crystal  space group  case  theory  remark  result
reaction HCl + Si(NH₂)₄ → NH₃ + SiCl(NH₂)₃ in aqueous solution  -  1 mol dm⁻³ in pure water, undissociated forms, no explicit solvent  ωB97M-V/SMD//B3LYP-D4  checked against only a few measurements  change in Gibbs energy on reaction at 25 °C -56.3 kJ/mol; ΔE_elec of reaction -55.7 kJ/mol
clean Ru(0001)  -  reaction Ru(acac)2(CO)2 → Ru(acac)(CO)2* + acac* (Ru(acac)2(CO)2 = bis(acetylacetonato)dicarbonylruthenium), 1.57 nm² of surface per supercell  r²SCAN+rVV10  this method missed its lab check on barriers; a higher saddle may lie on the way; crowded by its periodic images; the adsorbed molecule has a nearly broken bond  reaction barrier from the adsorbed state 0.82 eV
non-crystalline Al₂SiO₅  -  reaction Si-O + NH3 → Si-NH2 + H-O of one molecule with one Si-O bond, at one 1.66 Å bond picked as typical, with the attacked Si bonded to 4 O, and the leaving O to 1 Si and 2 Al at angles of 106° and 116° to the bond, with the molecule beside it, before it reacts  r²SCAN+rVV10  a learned potential made the glass; other bonds change too  Si···O separation of the attacked centre and the leaving atom 1.68 angstrom; Si–N_mol distance at the attacked Si 3.51 angstrom; distance between the N of the molecule and the transferred H 1.03 angstrom; r(leaving O···transferred H) 2.77 angstrom
beta-Si3N4  P63/m  Zr on Si's site, charge -1, spin 1/2, about Cs symmetry, nucleus: Si with 4 N at 1.72 to 1.76 Å, 3.58 Å from the atom with the most spin, mean of 2 alike  DD-PBE0 on HSE06 geometries  the isotropic part lacks core polarization  Si-29 contact hyperfine constant -4.83 MHz; anisotropic HF interaction constant b for ²⁹Si (defined by A∥ = a + 2b) -0.47 MHz
α-cristobalite SiO2(101) with 4.9 single silanols per nm²  -  band of the O-H stretch of weakly hydrogen-bonded OH bonded to Si (the higher in wavenumber of 2 such; 4 modes per cell) at the reacting site after the step O-H* + MoOCl4 → O-MoOCl3* + HCl, 1.6 nm² cell  rev-vdW-DF2  not checked against measurements; the product may have lower forms  infrared intensity per cell for polarization perpendicular to the surface 110 km/mol
bare AlN(0001)-2×2 surface with Al adatoms  -  reaction GeH4(g) → GeH3* + H* (dissociative adsorption; GeH3 goes to the Al rest atom and H to the Al adatom) at an adatom and the nearest rest atom (bare Al and bare Al), slab model with a 1.00 nm² lateral cell  RPBE//r²SCAN+rVV10  not checked against measurements  adsorption energy before reaction (negative if bound) 0.06 eV
O-terminated TiN(111) with 1 ML O on the sites of the next N layer and H on 1/3 of the O atoms  -  reaction O-H* + HfCp(NMe2)3 → O-Hf(C5H5)(NMe2)2* + HNMe2 (with further changes of bonds; HfCp(NMe2)3 = (cyclopentadienyl)tris(dimethylamido)hafnium), 0.93 nm² surface unit cell, gas-phase pressure of 10 Pa  transition-state theory on optB88-vdW//r²SCAN+rVV10  r2SCAN+rVV10 missed its lab check on sticking probabilities; an upper limit; no saddle was found  log10 of the fraction of impinging molecules that react at 250 °C 0.0
bilayer of WSSe (Se-W-S from the bottom) on MoSSe (S-Mo-Se from the bottom) midway between AbA BcB and AbA CaC stacking  -  anion positions in capital letters, lowest plane first, strained to remove the lattice mismatch  r²SCAN+rVV10  not checked against measurements  energy relative to AbA BcB stacking 12.51 meV per unit cell; vertical distance between the nearest atomic planes of adjacent layers 3.422 angstrom; electrostatic potential offset between vacuum plateaus (top minus bottom) 51.6 mV
clean Cu(111)  -  reaction CH3S* → CH3* + S* at a full inhibitor layer of methanethiol (bound by MeSH → CH3S* + ½ H2; 6.1 per nm²), 1.48 nm² of surface per supercell  transition-state theory on rev-vdW-DF2//r²SCAN+rVV10  r2SCAN+rVV10 missed its lab check on layers' densities and losses; other bonds change too; the products may lie far above their lowest places  log10 of the reverse rate constant in s⁻¹ at 250 °C 6.3
gas-phase reaction Si(allyl)F3 → SiF3 + allyl  -  -  a collision-limit estimate on PBE0-D3(BJ)  not checked against measurements  log10 k∞ (s⁻¹), upper bound, 200 °C -18.1; log10 k∞ (s⁻¹), upper bound, 300 °C -11.7; log10 k∞ (s⁻¹), upper bound, 400 °C -7.2
Ti(CH₂)(CH₃)* → Ti(CH₃)* + CH₂* on Si-terminated C54-TiSi₂(111)  -  -  RPBE//rev-vdW-DF2  this method puts whole depositions too far uphill  reaction energy E_rxn, non-interacting separate adsorbates -0.10 eV
fluorine-doped silicate glass (SiOF) with 7 at% F (Si₃₆F₈O₆₈ supercell)  -  one Ne atom, diffusion bottleneck of a single cell, in an Si7O7 ring, centered 2.04 Å from the closest atom of the guest-free glass, closest contact d(Ne–O) = 2.49 Å  r²SCAN on r²SCAN+rVV10 geometries  not checked against measurements; the glass is a bond-switching model  percolation barrier for permeation through the glass, measured from the free gas 0.29 eV; activation energy for diffusion, from the most stable site to the top of the easiest path through the glass 0.35 eV